DFT results

r2SCAN run on LaAg2IrO6 (space group P21/c) finished: electrons per atom (filled shells, Ag 4d) = 9.7, band centre from the Fermi level (filled shells, Ag 4d) = -2.58 eV, electrons per atom (filled shells, La 5d) = 1.2, band centre from the Fermi level (filled shells, La 5d) = -3.66 eV, electrons per atom (filled shells, La 4f) = 0.2, band centre from the Fermi level (filled shells, La 4f) = -2.50 eV
r2SCAN run on orthorhombic inverse perovskite Ca3SiO (space group Pnma) finished: electron mass (along b) = 0.15 m_e, electron mass (along a) = 0.15 m_e, electron mass (along c) = 0.16 m_e
r2SCAN run on Sc9Zr4In11 (space group Cmmm) finished: energy of formation = -0.44 eV/atom
r2SCAN+rVV10 run on Rb2TlUTe4 (space group P2/m) finished: mean Bader basin volume (Rb) = 30.6 Å³, mean Bader basin volume (Tl) = 29.6 Å³, mean Bader basin volume (U) = 23.1 Å³, mean Bader basin volume (Te) = 49.2 Å³
r2SCAN run on ScZr2In (space group I4/mmm) finished: elastic constant (C11) = 130 GPa, elastic constant (C12) = 75.8 GPa, elastic constant (C13) = 61.0 GPa, elastic constant (C33) = 131 GPa, elastic constant (C44) = 64.9 GPa, elastic constant (C66) = 47.4 GPa
r2SCAN run on NiAgZn2 (space group P4/mmm) finished: shear modulus = 39.7 GPa, Young's modulus = 108 GPa, Poisson ratio = 0.36, density = 9.09 g/cm³, hydrostatic bulk modulus = 127 GPa, universal anisotropy index = 3.4
r2SCAN run on Zr2ZnSb3 (space group P-4m2) finished: absorption of a small sphere in water (400 to 700 nm) = 10 μm²/μm³, absorption of a small sphere in water (700 to 1350 nm) = 6.6 μm²/μm³
r2SCAN run on ScZr2Pd3 (space group P4/mmm) finished: states at the Fermi level = 0.81 per eV per atom
r2SCAN run on V14WCr (space group Cmmm) finished: sizes of spin moments (with spin-orbit coupling, Cr) = 0.56 μB
r2SCAN+rVV10 run on CsHIBr (space group Pm) finished: electron density of states mass = 0.51 m_e, effective density of conduction states at 300 K = 9.1e+18 per cm³, distance to the next conduction band = 0.20 eV, hole mass = 0.86 m_e, hole density of states mass = 4.4 m_e, effective density of valence states at 300 K = 2.3e+20 per cm³
r2SCAN run on ScTiIrZn (space group F-43m) (remark: metallic, and in good metals electrons carry most of the heat) finished: bulk over shear modulus = 3.09, longitudinal sound speed = 4.84 km/s, transverse sound speed = 2.30 km/s, mean sound speed = 2.59 km/s, Debye temperature = 305 K, minimum lattice thermal conductivity = 0.82 W/(m K)
r2SCAN run on Zr2MoAl3 (space group R-3m) finished: shear modulus = 85.6 GPa, Young's modulus = 213 GPa, Poisson ratio = 0.24, density = 5.56 g/cm³, hydrostatic bulk modulus = 138 GPa, universal anisotropy index = 0.13
r2SCAN run on La6Ru2Pd (space group C2/m) finished: mean Bader basin volume (La) = 30.8 Å³, mean Bader basin volume (Ru) = 32.3 Å³, mean Bader basin volume (Pd) = 34.0 Å³
r2SCAN run on Cu7Ag (space group I4/mmm) finished: electrons per atom (filled shells, Cu 3d) = 9.8, band centre from the Fermi level (filled shells, Cu 3d) = -2.92 eV, electrons per atom (filled shells, Ag 4d) = 9.8, band centre from the Fermi level (filled shells, Ag 4d) = -5.48 eV
r2SCAN run on YSc3Pd2 (space group Pmc21) finished: mean Bader basin volume (Y) = 17.7 Å³, mean Bader basin volume (Sc) = 13.3 Å³, mean Bader basin volume (Pd) = 36.4 Å³
r2SCAN run on Cs3VO(CO3)(O2)2 (space group Cm) finished: elastic constant (C11) = 34.8 GPa, elastic constant (C12) = 16.9 GPa, elastic constant (C13) = 17.6 GPa, elastic constant (C22) = 38.3 GPa, elastic constant (C23) = 25.1 GPa, elastic constant (C33) = 42.9 GPa
r2SCAN run on Sr2Ag3Sn2 (space group C2/m) finished: field gradient Vzz (Sr) = 2.32 ×10²¹ V/m², field gradient's asymmetry (Sr) = 0.06, quadrupole coupling size (Sr) = 17.1 MHz, highest NQR line (Sr) = 2.85 MHz, field gradient Vzz (Sn) = -17.4 ×10²¹ V/m², field gradient's asymmetry (Sn) = 0.97
r2SCAN+U run on V6O11F (space group Pm) finished: mean Bader basin volume (V) = 7.1 Å³, mean Bader basin volume (O) = 11.6 Å³, mean Bader basin volume (F) = 10.7 Å³
r2SCAN+U+rVV10 run on Fr2MnCl5 (space group I4mm) finished: energy above hull = 23 meV/atom, density = 4.12 g/cm³, formation energy with spin-orbit coupling = -1.803 eV/atom
r2SCAN run on HfRu2Zn (space group P4/mmm) finished: permittivity at 633 nm (ε1) = 6.2, permittivity at 633 nm (ε2) = 12
r2SCAN run on ZrNbMn2 (space group P4/mmm) finished: nearest neighbours (Nb–Mn) = 2.68 Å, nearest neighbours (Zr–Mn) = 2.99 Å
r2SCAN+rVV10 shifted to the HSE06 gap run on C6H12FeN8O8 (space group P-1) finished: refractive index at 589 nm (at 23° from a) = 1.53, refractive index at 589 nm (at 24° from b) = 2.10, refractive index at 589 nm (at 51° from c) = 2.34
r2SCAN run on BaYPt (space group P4/nmm) finished: net spin moment (with spin-orbit coupling) = 0.25 μB per formula unit
r2SCAN run on K3NaZn2F8 (space group P-3m1) finished: distance to the next valence band = 0.00 eV